An ordered alloy formed by replacing 1 out of every 16 Cu atoms with Ti in copper (Fm-3m, No. 225) (Cu15Ti, neutral, Im-3m symmetry) was studied in r2SCAN, where its average lattice constant a (per host unit cell) equals 3.608 Å.